Simulation summary

With DD-PBE0 on HSE06 geometries, we obtain for a vanadium substitutional on silicon next to a phosphorus substitutional on silicon in 4H-SiC (4H polytype, charge +1, spin 1/2, on the quasi-cubic site of Si and the quasi-cubic site of Si, about C1 symmetry) a net spin on all the C atoms of -0.05 electrons, a net spin on all the P atoms of 0.01 electrons, a net spin on all the Si atoms of 0.06 electrons and a net spin on all the V atoms of 0.98 electrons.